Simulation summary

Within r2SCAN, an In atom (with a share of the trapped electrons; neighbours O at 2.06, 2.07, 2.19 and 2.23 Å; nearest metal In at 2.99 Å; 3.21 Å from the defect) at interstitial H (charge -1; as a hydroxyl; nearest metals In at 2.6 Å, In at 2.7 Å, In at 2.7 Å, In at 3.2 Å and In at 3.2 Å) in In2O3 in the amorphous state (remark: not checked against measurements; a learned potential made the glass; it may ionize in a larger cell; metals trap two of the electrons, and in HSE06 such forms are almost never as stable as charge +1; includes a lasting rearrangement of the glass; without the cell's charged background, about 0.2 eV higher per unit of positive charge; with the core hole its sign may differ) is found to have an In 1s binding energy shift in the initial-state approximation, relative to the In mean in the pristine film of 0.14 eV and a change in the atom's initial-state In 1s binding energy on introducing the defect of 0.38 eV. An In atom (bonded to 6 O; 3.40 Å from the defect) at an O vacancy holding one H (charge -1; as H on metal; the missing O was bonded to 3 Ga; nearest metals Ga at 1.9 Å, Ga at 2.4 Å, Ga at 2.5 Å, Ga at 2.7 Å and Zn at 3.4 Å) in amorphous InGaZnO4 quenched at 3 K/ps was studied in r2SCAN (remark: not checked against measurements; a learned potential made the glass; it may ionize in a larger cell; metals trap two of the electrons, and in HSE06 such forms are almost never as stable as charge +1; without the cell's charged background, about 0.2 eV higher per unit of positive charge; with the core hole its sign may differ), where its In 1s binding energy shift in the initial-state approximation, relative to the In mean in the pristine film equals -0.32 eV and its change in the atom's initial-state In 1s binding energy on introducing the defect equals -0.07 eV. An In atom (bonded to 4 O; to 5 O without the defect; 2.30 Å from the defect) at an O vacancy (charge +2; the missing O was bonded to 3 In; nearest metals In at 2.1 Å, In at 2.3 Å, In at 2.5 Å, In at 2.9 Å and In at 3.4 Å) in amorphous 10:1:1 indium-gallium-zinc oxide was studied in r2SCAN (remark: not checked against measurements; a learned potential made the glass; without the cell's charged background, about 0.2 eV higher per unit of positive charge; with the core hole its sign may differ), where its In 1s binding energy shift in the initial-state approximation, relative to the In mean in the pristine film equals 0.56 eV and its change in the atom's initial-state In 1s binding energy on introducing the defect equals 0.31 eV. Within r2SCAN, an In atom (bonded to 5 O; to 6 O without the defect; 2.45 Å from the defect) at an O vacancy holding two H (charge +2; as one H on metal and a hydroxyl; the missing O was bonded to 1 In and 2 Zn; nearest metals Zn at 1.9 Å, In at 2.2 Å, Zn at 2.4 Å, In at 3.1 Å and Zn at 3.6 Å) in amorphous 2:1:3 indium-gallium-zinc oxide (remark: not checked against measurements; a learned potential made the glass; without the cell's charged background, about 0.2 eV higher per unit of positive charge; with the core hole its sign may differ) is found to have an In 1s binding energy shift in the initial-state approximation, relative to the In mean in the pristine film of 0.32 eV and a change in the atom's initial-state In 1s binding energy on introducing the defect of 0.43 eV. Within r2SCAN, an In atom (bonded to 5 O; 2.50 Å from the defect) at interstitial H (charge +1; as a hydroxyl; nearest metals Zn at 2.4 Å, In at 2.5 Å, Ga at 2.5 Å, Ga at 2.5 Å and Zn at 2.6 Å) in amorphous In-Ga-Zn oxide (In:Ga:Zn = 2:1:2) (remark: not checked against measurements; a learned potential made the glass; without the cell's charged background, about 0.2 eV higher per unit of positive charge; with the core hole its sign may differ) is found to have an In 1s binding energy shift in the initial-state approximation, relative to the In mean in the pristine film of -0.02 eV and a change in the atom's initial-state In 1s binding energy on introducing the defect of 0.19 eV. Within r2SCAN, an In atom (with a share of the trapped electrons; neighbours O at 2.07, 2.16 and 2.28 Å; nearest metal In at 3.08 Å; 2.8 Å from the defect) at an O vacancy holding one H (charge -1; as H on metal; the missing O was bonded to 3 In and 1 Zn; nearest metals Zn at 1.8 Å, In at 2.2 Å, In at 2.7 Å, In at 2.8 Å and In at 3.4 Å) in amorphous 2:1:1 indium-gallium-zinc oxide (remark: not checked against measurements; a learned potential made the glass; it may ionize in a larger cell; metals trap two of the electrons, and in HSE06 such forms are almost never as stable as charge +1; without the cell's charged background, about 0.2 eV higher per unit of positive charge; with the core hole its sign may differ) is found to have an In 1s binding energy shift in the initial-state approximation, relative to the In mean in the pristine film of 0.63 eV and a change in the atom's initial-state In 1s binding energy on introducing the defect of 0.73 eV. An In atom (bonded to 5 O; 3.22 Å from the defect) at an O vacancy holding two H (charge +2; as one H on metal and a hydroxyl; the missing O was bonded to 3 In and 1 Zn; nearest metals In at 2.1 Å, In at 2.1 Å, In at 2.6 Å, Zn at 2.7 Å and In at 3.6 Å) in amorphous In-Ga-Zn oxide (In:Ga:Zn = 5:1:3) was studied in r2SCAN (remark: not checked against measurements; a learned potential made the glass; includes a lasting rearrangement of the glass; without the cell's charged background, about 0.2 eV higher per unit of positive charge; with the core hole its sign may differ), where its In 1s binding energy shift in the initial-state approximation, relative to the In mean in the pristine film equals 0.26 eV and its change in the atom's initial-state In 1s binding energy on introducing the defect equals 0.38 eV. An In atom (bonded to 5 O; to 6 O without the defect; 3.40 Å from the defect) at interstitial H (charge -1; as H on metal; nearest metals Ga at 1.8 Å, In at 2.0 Å, In at 2.7 Å, In at 3.1 Å and In at 3.4 Å) in amorphous In-Ga oxide (In:Ga = 1:1) was studied in r2SCAN (remark: not checked against measurements; a learned potential made the glass; usually not the lowest form at this charge; includes a lasting rearrangement of the glass; without the cell's charged background, about 0.2 eV higher per unit of positive charge; with the core hole its sign may differ), where its In 1s binding energy shift in the initial-state approximation, relative to the In mean in the pristine film equals 0.08 eV and its change in the atom's initial-state In 1s binding energy on introducing the defect equals -0.05 eV. Within r2SCAN, an In atom (bonded to 6 O; 3.98 Å from the defect) at an O vacancy holding one H (charge +1; as H on metal; the missing O was bonded to 2 In and 2 Ga; nearest metals Ga at 2.0 Å, In at 2.1 Å, Ga at 2.3 Å, In at 2.7 Å and Ga at 3.3 Å) in a-InGaO (In:Ga = 3:1) (remark: not checked against measurements; a learned potential made the glass; without the cell's charged background, about 0.2 eV higher per unit of positive charge; with the core hole its sign may differ) is found to have an In 1s binding energy shift in the initial-state approximation, relative to the In mean in the pristine film of -0.29 eV and a change in the atom's initial-state In 1s binding energy on introducing the defect of 0.01 eV. Within r2SCAN, an In atom (bonded to 5 O and 1 H; to 6 O without the defect; 2.04 Å from the defect) at an O vacancy holding two H (charge 0; as two H on metals; the missing O was bonded to 2 In, 1 Ga and 1 Zn; nearest metals In at 2.1 Å, In at 2.1 Å, Ga at 2.3 Å, Zn at 2.8 Å and Ga at 3.3 Å) in amorphous In-Ga-Zn oxide (In:Ga:Zn = 3:1:2) (remark: not checked against measurements; a learned potential made the glass; includes a lasting rearrangement of the glass; with the core hole its sign may differ) is found to have an In 1s binding energy shift in the initial-state approximation, relative to the In mean in the pristine film of 0.00 eV and a change in the atom's initial-state In 1s binding energy on introducing the defect of 0.25 eV. Within r2SCAN, an In atom (with a share of the trapped electrons; neighbours O at 2.05, 2.12, 2.14 and 2.41 Å; nearest metal Zn at 2.90 Å; 1.98 Å from the defect) at an O vacancy (charge 0; the missing O was bonded to 1 In and 3 Zn; nearest metals Zn at 1.7 Å, Zn at 1.8 Å, In at 2.0 Å, Zn at 2.4 Å and In at 3.3 Å) in a-InZnO (In:Zn = 1:3) (remark: not checked against measurements; a learned potential made the glass; with the core hole its sign may differ) is found to have an In 1s binding energy shift in the initial-state approximation, relative to the In mean in the pristine film of 0.39 eV and a change in the atom's initial-state In 1s binding energy on introducing the defect of 0.40 eV. An In atom (neighbours O at 2.13, 2.16, 2.20, 2.26 and 2.57 Å; H at 1.79 Å; nearest metal Ga at 3.01 Å; 1.79 Å from the defect) at interstitial H (charge -1; as H on metal; nearest metals In at 1.8 Å, Ga at 1.8 Å, In at 3.1 Å, Ga at 3.1 Å and In at 3.4 Å) in amorphous 3:1:1 indium-gallium-zinc oxide was studied in r2SCAN (remark: not checked against measurements; a learned potential made the glass; usually not the lowest form at this charge; without the cell's charged background, about 0.2 eV higher per unit of positive charge; with the core hole its sign may differ), where its In 1s binding energy shift in the initial-state approximation, relative to the In mean in the pristine film equals -0.04 eV and its change in the atom's initial-state In 1s binding energy on introducing the defect equals -0.39 eV.